Calculated properties

According to ωB97M-V/SMD//B3LYP-D4, the first transition state in the aqueous cleavage of the Si-O bond of Si(OSiH3)3-OH (a cluster model of SiO2) by water (helped by ethylenediamine) (3 further explicit waters, etchant at 1 mol/L, associative path; at this point: Si-O forms and H transfer) has a Si-O Wiberg bond order (bond to the leaving group) of 0.77, an intrinsic atomic orbital charge on the central Si of 1.86 e, an intrinsic atomic orbital charge on the leaving O of -0.91 e and a Si-O Wiberg bond order (forming bond) of 0.23.
At the level of a mean-field microkinetic model on optB88-vdW//rev-vdW-DF2 (worse than guessing on published processes), the TiF$_4$/SiH$_4$ thermal ALD process for TiSi$_2$ on Si-terminated C49 TiSi$_2$(021) (a < c < b setting) (doses: 10 Pa for 2 s then 100 Pa for 10 s, with 5 s purges) (remark: this model missed its lab check; some by-products' volatility is assumed; a dose's limit may be the assumed depth at some temperatures) shows a lowest temperature of the ALD window (scanned from 50 to 400 °C) of 150 °C and a highest temperature of the ALD window (scanned from 50 to 400 °C) of 400 °C.
At the DD-PBE0 on HSE06 geometries level, Ta on Hf's site next to Y on Hf's site in HfO2 (space group Pca21) (charge -1, spin 1/2, about C1 symmetry, nucleus: Hf with 7 O at 2.04 to 2.24 Å, 3.47 Å from the atom with the most spin) (remark: the electron may be partly the host's own) shows a net spin on the atom (in its Voronoi cell) of 0.005 electrons.
At the r2SCAN+rVV10 level, the ligand transfer F* + AlCl(CH3)2 → CH3* + AlFCl(CH3), which hands CH3 to a top In atom (originally bonded to 3 O and 3 F) on In$_2$O$_3$(111) (bixbyite, Ia-3, fluorinated surface, 3.4 F/nm²) (1.78 nm² cell) (remark: the reagent may bind far more strongly at the surface's O) shows a zero-point correction to the activation barrier (from the adsorbed state) of 0.01 eV and a zero-point correction to the adsorption energy before reaction of 0.05 eV.
At the PBE0-D3(BJ)/SMD//B3LYP-D4 level, the aqueous cleavage of the Si-Ge bond of Si(OH)3-Ge(SiH3)3 (a cluster model of SiGe) by F⁻ (3 further explicit waters, etchant at 1 mol/L, associative path) (remark: this method missed its lab check) shows a Gibbs energy of the reactant complex relative to the separated reactants (25 °C) of 10.7 kJ/mol, a Gibbs energy of the first transition state relative to the separated reactants (Si-F forms, 25 °C) of 43.3 kJ/mol, a Gibbs energy of the first intermediate relative to the separated reactants (adduct, 25 °C) of 25.5 kJ/mol, a Gibbs energy of the second transition state relative to the separated reactants (Si-Ge breaks, 25 °C) of 23.7 kJ/mol, a Gibbs energy of the second intermediate relative to the separated reactants (with the bond broken and a new group on the center, 25 °C) of -23.1 kJ/mol and a Gibbs energy of the third transition state relative to the separated reactants (H transfer, 25 °C) of 3.1 kJ/mol.
According to r2SCAN meta-GGA, an O atom (bonded to 1 In and 3 Zn; 1.97 Å from the defect) at interstitial H (charge +1; as a hydroxyl; nearest metals Zn at 2.4 Å, In at 2.5 Å, In at 2.6 Å, In at 2.7 Å and Zn at 2.8 Å) in amorphous In-Zn-O with In:Zn = 2:1 (remark: such values missed their lab check; a learned potential made the glass) has a quadrupole coupling C_Q of ¹⁷O of -2.16 MHz and a field-gradient asymmetry η of 0.83.
At the r2SCAN meta-GGA level, an O atom (neighbours In at 2.13 Å (which has 5 O), In at 2.21 Å (5 O), In at 2.22 Å (6 O), In at 2.23 Å (6 O)) in amorphous In-Zn-O with In:Zn = 5:1 (defect-free, quenched sample 7) (remark: not checked against measurements; a learned potential made the glass) shows an initial-state O 1s binding-energy shift (relative to its element's mean in the defect-free film) of 0.03 eV.
According to rev-vdW-DF2, gaseous PbZn(hfac)4 (from the crystal with space group P21/c, 8 formula units per primitive cell, an ordered model of a disordered crystal) has a dipole moment of 2.04 D, a mean Pb-O bond length of 2.378 Å and a mean Zn-O bond length of 2.043 Å.
At the TASK on r2SCAN+rVV10 geometries level, Fe-doped 2H-MoSe$_2$ (P63/mmc) with 4.17% of Mo sites substituted (6.7×10²⁰ cm⁻³) (bulk layered crystal, periodic array of neutral dopants, at the undoped r2SCAN+rVV10 lattice, site symmetry mm2, no spin-orbit coupling) (remark: not checked against measurements; another form is close in energy, and other methods may prefer it) shows a shift on doping of the lowest level into which the conduction band edge splits (majority spin) of -0.026 eV, a spectral weight of the lowest level into which the conduction band edge splits (majority spin) of 36 %, a shift on doping of the second-lowest level into which the conduction band edge splits (majority spin) of 0.051 eV, a spectral weight of the second-lowest level into which the conduction band edge splits (majority spin) of 39 %, a shift on doping of the third-lowest level into which the conduction band edge splits (majority spin) of 0.175 eV and a spectral weight of the third-lowest level into which the conduction band edge splits (majority spin) of 14 %.
According to r2SCAN meta-GGA, a substitutional Al impurity at the La site in hexagonal La$_2$O$_3$ (space group P$\bar{3}$m1) (charge +1, C1 but nearly Cs symmetry, local vibrational mode: the 2nd highest of 4) (remark: its lab check passed, but had no case like this) has a harmonic wavenumber of 668 cm-1.
According to r2SCAN on HSE06 geometries, a substitutional Si impurity at the Zr site adjacent to a substitutional Y impurity at the Zr site in monoclinic O$_2$Zr (charge 0, spin 1/2, about C1 symmetry, nucleus: Y with 7 O at 2.14 to 2.39 Å, part of the defect, 4.01 Å from the atom with the most spin) (remark: a lower, rearranged state exists; the isotropic part lacks core polarization) has an isotropic ⁸⁹Y hyperfine coupling a of 0.25 MHz and an axial ⁸⁹Y hyperfine coupling b (A∥ = a + 2b) of -0.03 MHz.
At the LAK on r2SCAN geometries level, a Ga atom (bonded to 4 O; 3.41 Å from the defect) (the lower in coupling of 2 such) at an O vacancy with two H 4.0 and 5.8 Å away (charge +2; as one H on metal and a hydroxyl; the missing O was bonded to 3 Ga; the metals nearest to the vacant site are Ga at 2.1 Å, Ga at 2.2 Å, Ga at 2.6 Å, Ga at 2.8 Å and Ga at 3.0 Å) in amorphous In-Ga oxide (In:Ga = 1:5) (remark: such values missed their lab check; a learned potential made the glass; includes a lasting rearrangement of the glass) shows a quadrupole coupling C_Q of ⁷¹Ga of -23.4 MHz.
At the RPBE ΔSCF on r2SCAN+rVV10 geometries level, an N atom (bonded to 2 C and Si) of intact adsorbed SiMe2(NMe2)2 on bare Al(111) surface (coverage 0.91 per nm²) (remark: not checked against measurements; the hole is probably overscreened in this small cell; a charge-transfer final state, so the main line may lie higher) shows a core-level N 1s binding-energy shift (relative to N bonded to 2 C and Si in gaseous SiMe2(NMe2)2, after adding the adsorbate-free surface's work function) of 0.50 eV.
At the HSE06 on r2SCAN geometries level, an In atom (with a share of the trapped electrons; neighbours O at 2.12, 2.19, 2.25 and 2.57 Å; nearest metal In at 2.81 Å; 5.16 Å from the defect) at interstitial H (charge -1; as a hydroxyl; nearest metals Ga at 2.4 Å, In at 2.6 Å, Ga at 2.8 Å, In at 3.0 Å and In at 3.1 Å) in amorphous In-Ga-O with In:Ga = 2:1 (remark: such values missed their lab check, which had only other elements; a learned potential made the glass; metals trap two of the electrons, and in HSE06 such forms are almost never as stable as charge +1) shows a quadrupole coupling C_Q of ¹¹⁵In of -438 MHz and a field-gradient asymmetry η of 0.25.
According to ωB97M-V//ωB97X-D3(BJ), an intermediate in the gas-phase formation of MoO$_2$ClF and TiCl$_3$F from MoO$_2$F$_2$ and TiCl$_4$ via ligand exchange (singlet, with both the old and the new bonds) (remark: not checked against measurements) has an enthalpy at 298 K relative to the separated reactants of -17.8 kJ/mol.
According to HSE06 hybrid DFT, a substitutional Mg impurity at the Al site adjacent to a substitutional Sr impurity at the La site in rhombohedral AlLaO$_3$ (space group R$\bar{3}$c) (in its lowest form at each charge) (remark: rough, as the host's stress is far from linear; the pair may not be bound; it may have changed its form; not checked against measurements) has a change in formation energy at -2% biaxial strain in the (001) plane (charge -2, Fermi level at the valence band top) of 226 meV.